Simulation summary

| Compound | Space group | Case | Theory | Remark | Result |
|---|---|---|---|---|---|
| Bi$_2$OS$_2$ | Ibam, #72 | magnesium on the bismuth site (Mg$_\text{Bi}$), 1 out of 12 | HSE06 hybrid DFT | doubtful: it includes the strain energy of another functional's geometry | ΔE$_{sub}$ -1.01 eV |
| (001) V$_2$MoGe$_6$ surface | C222, #21 | 6.6 Å thick layer | LDA+SOC | - | work function 4.53 eV |
| (001) Fr$_2$SnI$_4$ surface | I4/mmm, #139 | 9.6 Å thick layer | HSE12s | - | E$_{vac}$ − E$_{VBM}$ 4.42 eV |
| Ti4Rh4As3P | P-43m | - | HSE06 hybrid DFT | - | Debye temperature Θ$_D$ from the average sound velocity 398.5 K |
| CaRuO$_4$ | I4$_1$, #80 | - | HSE06 hybrid DFT | - | calculated energy gap between occupied and unoccupied states 2.045 eV; max. atomic spin moment m$_s$ 0.949 Bohr magnetons |
| Ca$_2$Zn$_2$AsPH$_2$ | Cm, #8 | - | r2SCAN meta-GGA | - | direction-averaged hole mass m$_h$ (harmonic mean) 0.400 m_0; alloy formation enthalpy from the P63mc parent compounds CaZnPH and CaZnAsH 1.867 meV atom⁻¹ |
| TaRh2Al | I4/mmm | (100) surface, 4.0 Å film | mBEEF | - | DOS within ~0.2 eV of E$_F$ 1.152 states/eV per atom |
| (101) BaScAs surface | P4/nmm, #129 | 15.9 Å thick layer | HISS | - | work function 2.32 eV |
| Y$_3$Pd$_{12}$In | P4/mmm, #123 | tantalum on the yttrium site (Ta$_\text{Y}$) (site 2 of 2), 1 out of 6 | r²SCAN+SOC | doubtful: it includes the strain energy of another functional's geometry | ΔE$_{sub}$ 1.10 eV |
| InGaAl₂N₄ | I4̄2m | - | HISS | - | calculated largest energy gap near the Fermi level 4.005 eV; calculated energy gap between occupied and unoccupied states 4.005 eV |
| FeCoNi$_2$ | Pm, #6 | - | r2SCAN meta-GGA | - | mean atomic volume 10.9 Å^3/atom |
| (11$\bar{2}$0) Ir$_3$Ni surface | P$\bar{6}$m2, #187 | 5.4 Å thick layer | r2SCAN meta-GGA | - | DOS within ~0.2 eV of E$_F$ 1.310 states/eV per atom; spin polarisation in the vicinity of the Fermi level -12.61 %; max. atomic spin moment m$_s$ 0.834 Bohr magnetons |
| CrPd14Te | P4/mmm | neutral Pd vacancy (site 2 of 5), 32-atom cell | r2SCAN meta-GGA | doubtful | total magnetic moment per cell 5.037 Bohr magnetons |
| SnTeS$_4$ | Pmn2$_1$, #31 | - | HISS | doubtful | electron effective mass 0.36 m_0 |
| CdBe$_2$Se$_3$ | Cc, #9 | - | HSE06 hybrid DFT | - | direction-averaged hole mass m$_h$ (harmonic mean) 0.435 m_0 |
| La8PtAs3Te4 | R-3m | Br substituting for Te (site 1 of 2), 1 in 8 | r²SCAN+SOC | - | DOS within ~0.4 eV of E$_F$ 0.602 states/eV per atom |
| (110) NiCuAl$_2$ surface | Fm$\bar{3}$m, #225 | 8.2 Å thick layer | r²SCAN+rVV10 | - | work function 4.84 eV |
| LiCu$_3$Cl$_4$ | I$\bar{4}$2m, #121 | - | GFN1-xTB (tight binding) | - | bulk modulus K 48 GPa |
| (100) orthorhombic LuFeO$_3$ surface | Pnma, #62 | 5.5 Å thick layer | HSE12s | doubtful: it includes the strain energy of another functional's geometry | specific surface energy 1.38 J/m2 |
| ordered Hf$_{0.625}$Zr$_{0.375}$C | P3m1, #156 | neutral zirconium vacancy defect (v$_\text{Zr}$) (site 2 of 3), simulation box of 48 atoms | r2SCAN meta-GGA | - | DOS within ~0.4 eV of E$_F$ 0.241 states/eV per atom |
| Ga$_3$N$_2$P | Imm2, #44 | - | DFT (PBEsol) | - | mean atomic volume 13.9 Å^3/atom |
| NaHClBr | Cm, #8 | - | DFT (PBEsol) | - | isotropic aggregate V$_S$ 1.097 km s⁻¹; Debye temperature Θ$_D$ from the average sound velocity 126.2 K |
| Ti6Ga2C | Fm-3m | - | rev-vdW-DF2 | doubtful: it includes the strain energy of another functional's geometry | formation energy per atom -0.47 eV per atom |
| In6P2As3Sb | P3m1 | neutral In vacancy (site 2 of 6), 36-atom cell, from the pure elements | DFT (PBEsol) | - | energy of formation 1.76 eV |